Simulation summary

Task: estimate the r2SCAN+D3(BJ) result for a neutral S vacancy (site 1 of 3) in Hf3Ta2S3Se7 (space group P3m1) (45-atom cell).
Answer: DOS within ~0.4 eV of EF 0.295 states/eV per atom

Task: estimate the optB86b-vdW result for an Au(Mn) center (site 2 of 3) in Mn₃WO₆ (space group R3) (1 in 12).
Answer: total magnetization of the cell 16 Bohr magnetons and maximum spin magnetic moment on a single atom 4.329 Bohr magnetons

Task: estimate the PET-OMAD-S (machine-learned potential) result for Ta₇W (space group P4̄m2).
Answer: heat of formation 0.0 eV per atom

Task: estimate the r²SCAN result for an Ir(Pd) center in pyrite-type PdN₂ (1 in 16).
Answer: lattice parameter along the a axis 4.957 angstrom, average distance from the dopant site to its 6 nearest neighbors 2.099 angstrom and relative change in volume per atom -3.456 %

Task: estimate the PET-OMat-S (machine-learned potential) result for Ga₂PAs (space group Pca2₁).
Answer: volume per atom 21 Å3/atom

Q: What does r²SCAN give for a Rb₂CuTaSe₄(010) slab (space group Fddd) (6.9 Å film)?
A: The specific surface energy is 0.2 J/m2.

Task: estimate the LDA result for Ba₄Ca₅Se₃Te₆ (space group C2).
Answer: calculated electronic band gap 1.3 eV

Q: What does r²SCAN give for WInO₄ (space group P2₁/c)?
A: The volume per atom is 12 Å3/atom.

Task: estimate the HSE06 result for RbTlS₅ (space group Cm).
Answer: calculated largest energy gap near the Fermi level 2.550 eV and calculated HOMO-LUMO gap 2.550 eV

Q: What does PBEsol give for Rh₅Co (space group P3̄m1)?
A: The volume per atom is 13 Å3/atom.

Task: estimate the r²SCAN result for a neutral Va(Te) center in SnCr₂Te₄ (space group I4₁/amd) (28-atom cell, from the pure elements).
Answer: formation energy 1.3 eV

Q: What does HSE06 give for Ni₂Ge₃O₈ (space group C2/m)?
A: The maximum spin magnetic moment on a single atom is 1.740 Bohr magnetons.

Q: What does HSE06 give for a Pt(Au) center in NbAu₂ (space group P6/mmm) (8.33% Pt)?
A: The DOS within ~0.4 eV of EF is 0.244 states/eV per atom.

Q: What does r2SCAN+rVV10 give for a two-dimensional (2D) nanosheet of Sn₂S₂SeTe (space group Pm) (2 layers) (remark: doubtful)?
A: The WF is 5.9 eV.

Task: estimate the rMS-RPBEl result for a two-dimensional (2D) nanosheet of Sc₂S₃ (space group P3̄m1) (1 layer).
Answer: ionization energy 7.1 eV

Task: estimate the HSE06 result for MgY₂Te₄ (space group C2/m).
Answer: calculated electronic band gap 1.6 eV

Task: estimate the PBEsol result for Si₂GeSn (space group P1).
Answer: lattice parameter along the a axis 4.072 angstrom, lattice parameter b 6.681 angstrom and c 7.614 angstrom

Task: estimate the v2-sregTM result for the (100) surface of LaNi2BiAs (space group P4/nmm) (8.8 Å film) (remark: doubtful: the cells may differ in a second way, such as a distortion that only some of them made, so their differences needn't come from the stated change).
Answer: WF 4.0 eV

Q: What does r²SCAN give for a NbVMo₃(001) slab (space group Cmcm) (6.6 Å film)?
A: The WF is 4.7 eV.

Task: estimate the LDA result for a CdZnS₂(110) slab (space group I4̄2d) (7.9 Å film).
Answer: ionization energy 6.2 eV

Q: What does SOGGA give for a TiCoAgAl(110) slab (space group P4mm) (8.0 Å film)?
A: The DOS within ~0.2 eV of EF is 0.760 states/eV per atom.

Q: What does r²SCAN give for a CaMg₄Pd₂(001) slab (space group P4₂/mnm) (11.0 Å film)?
A: The DOS within ~0.2 eV of EF is 0.473 states/eV per atom.

Task: estimate the PBEsol result for the (001) surface of NiAu2Sn4 (space group C2/m) (5.8 Å film) (remark: doubtful).
Answer: DOS within ~0.2 eV of EF 0.582 states/eV per atom

Q: What does r2SCAN+D3(BJ) give for a Se(S) center (site 1 of 4) in WSnS₂Te₂ (space group P1) (1 in 8)?
A: The substitutional energy is 0.4 eV.

Q: What does PBEsol give for Zr₂TaNbGe₂ (space group Immm)?
A: The DOS within ~0.4 eV of EF is 0.510 states/eV per atom.

Q: What does MACE-MPA-0+D3(BJ) (machine-learned potential) give for a neutral Si(Mg) center (4-fold site) in Mg₄SnSiO₈ (space group C2/m) (28-atom cell, from the pure elements)?
A: The formation energy is 4.4 eV.

Task: estimate the PBEsol+SOC result for a neutral Va(S) center (site 1 of 3) in BeLa₃CrS₇ (space group P6₃) (24-atom cell) (remark: not the ground state).
Answer: total magnetization of the cell 7.989 Bohr magnetons, maximum spin magnetic moment on a single atom 3.420 Bohr magnetons and max. abs. orbital moment on a single atom 0.010 Bohr magnetons

Task: estimate the r²SCAN result for a neutral Va(Pb) center (site 2 of 4) in Pb₄Sn₂S₃Se₃ (space group Pmm2) (24-atom cell).
Answer: mean radial displacement of the defect's first coordination shell (positive outward) 0.083 angstrom and greatest distance moved by any host atom 0.268 angstrom

Q: What does HSE03 give for a TiMo₂(101̄0) slab (space group P3̄m1) (7.6 Å film)?
A: The calculated electronic band gap is 0.0 eV.

Q: What does PBEsol give for a neutral Mnᵢ center in K₂H₂MnOF₅ (space group P2₁/m) (44-atom cell) (remark: not the ground state)?
A: The greatest distance moved by any host atom is 1.421 angstrom.

Q: What does r2SCAN+D4 give for a SrCaO₄(010) slab (space group C2/m) (4.7 Å film)?
A: The specific surface energy is 0.7 J/m2.

Q: What does HSE06 give for ZrAgZn2 (space group Cmcm)?
A: The DOS within ~0.4 eV of EF is 0.411 states/eV per atom.